Calculated properties

crystal & case & theory & remark & transition level above valence band (-1/-2) [eV] \\
\hline
elemental silicon (Si) & Zn-vacancy complex, most stable configuration of each charge state & HSE06 & the spin is unsure & 0.96 \\